Calculated properties

When chlorine diffusing interstitially in tetragonal Ti2CN [I41/amd, #141] (in its equilibrium configuration Cl kicks out a host C atom and occupies its site) is calculated with r2SCAN+rVV10 on rescaled r2SCAN geometries (remark: not checked against measurements; the lowest interstitial has a host atom off its site, which may take a high barrier to reach; in the undisturbed crystal it would dissolve less, bind to vacancies much more strongly and perhaps move faster; the small cell strains the interstitial, raising its energy; the small cell strains the saddle, raising its energy; a lower path may have been missed; reaching this path from the most stable site may cost more), the E_m (3D diffusion, without ZPE) is 4.31 eV and the 3D diffusion barrier with r2SCAN zero-point correction is 4.30 eV. When carbon diffusing interstitially in hexagonal VSi2 (vanadium disilicide) [P6222, #180] is calculated with r2SCAN+rVV10 on rescaled r2SCAN geometries (remark: not checked against measurements; reaching this path from the most stable site may cost more), the E_m (3D diffusion, without ZPE) is 1.46 eV and the 3D diffusion barrier with r2SCAN zero-point correction is 1.44 eV. When chlorine diffusing interstitially in cubic TiRu [Pm-3m, #221] is calculated with r2SCAN meta-GGA (remark: not checked against measurements), the E_m (3D diffusion, without ZPE) is 1.28 eV and the 3D migration energy barrier E_m with zero-point correction is 1.26 eV. When argon diffusing interstitially in cubic Pt (platinum) [Fm-3m, #225] (in its equilibrium configuration Ar kicks out a host Pt atom and occupies its site) is calculated with RPBE on rescaled r2SCAN geometries (remark: not checked against measurements; run without spin, though r2SCAN would give the crystal moments; the small cell strains the interstitial, raising its energy; the small cell strains the saddle, raising its energy; the barrier differs much at the rougher settings that chose the path; reaching this path from the most stable site may cost more), the E_m (3D diffusion, without ZPE) is 0.91 eV and the 3D diffusion barrier with r2SCAN zero-point correction is 0.90 eV. When oxygen diffusing interstitially in trigonal Nb2N (niobium subnitride) [P-31m, #162] is calculated with r2SCAN+rVV10 on rescaled r2SCAN geometries (remark: not checked against measurements), the E_m (3D diffusion, without ZPE) is 2.75 eV and the 3D diffusion barrier with r2SCAN zero-point correction is 2.75 eV. When phosphorus diffusing interstitially in hexagonal WC (tungsten monocarbide) [P-6m2, #187] (in its equilibrium configuration P kicks out a host C atom and occupies its site) is calculated with r2SCAN meta-GGA (remark: not checked against measurements; the small cell strains the interstitial, raising its energy; the small cell strains the saddle, raising its energy; one hop wasn't confirmed by a DFT saddle, so a barrier may be higher), the E_m (3D diffusion, without ZPE) is 4.44 eV and the 3D migration energy barrier E_m with zero-point correction is 4.44 eV. When helium diffusing interstitially in cubic CoAl (cobalt monoaluminide) [Pm-3m, #221] is calculated with r2SCAN+rVV10 on rescaled r2SCAN geometries (remark: not checked against measurements; run without spin, though r2SCAN would give the crystal moments; the barrier differs much at the rougher settings that chose the path), the E_m (3D diffusion, without ZPE) is 0.29 eV and the 3D diffusion barrier with r2SCAN zero-point correction is 0.28 eV. We ran RPBE on rescaled r2SCAN geometries on chlorine diffusing interstitially in hexagonal TiB2 (titanium diboride) [P6/mmm, #191] (remark: not checked against measurements; the barrier for three-dimensional diffusion is at rougher settings; one hop wasn't confirmed by a DFT saddle, so a barrier may be higher) and found that its E_m (3D diffusion, without ZPE) is 2.09 eV and its 3D diffusion barrier with r2SCAN zero-point correction is 2.08 eV. When chlorine diffusing interstitially in cubic NbC (niobium(IV) carbide) [Fm-3m, #225] (in its equilibrium configuration Cl kicks out a host C atom and occupies its site) is calculated with r2SCAN meta-GGA (remark: not checked against measurements; the small cell strains the interstitial, raising its energy; the small cell strains the saddle, raising its energy; a lower path may have been missed; reaching this path from the most stable site may cost more), the E_m (3D diffusion, without ZPE) is 4.18 eV and the 3D migration energy barrier E_m with zero-point correction is 4.18 eV. We ran PBEsol on rescaled r2SCAN geometries on C migration by the interstitial mechanism in WSi2 [I4/mmm] (remark: not checked against measurements) and found that its E_m (3D diffusion, without ZPE) is 1.04 eV and its 3D diffusion barrier with r2SCAN zero-point correction is 0.98 eV. We ran r2SCAN meta-GGA on helium diffusing interstitially in cubic Ni3Si (trinickel silicide) [Pm-3m, #221] (remark: not checked against measurements) and found that its E_m (3D diffusion, without ZPE) is 0.46 eV and its 3D migration energy barrier E_m with zero-point correction is 0.44 eV. We ran PBEsol on rescaled RPBE geometries on boron diffusing interstitially in cubic Fe (elemental iron) [Im-3m, #229] (ferromagnetic state) (remark: the same calculation in RPBE missed its lab check on diffusivities) and found that its E_m (3D diffusion, without ZPE) is 0.62 eV and its ZPE-corrected 3D migration barrier (ZPE from RPBE) is 0.58 eV.